Calculated properties

At the PBE level, CsAuCuCl3 (Ama2, no. 40) (uniaxial strain ∥ [100]: -1.6%) shows an E(ε) − E(0) of 0.359 meV atom⁻¹ and a σ (uniaxial, tension positive) of -0.234 GPa.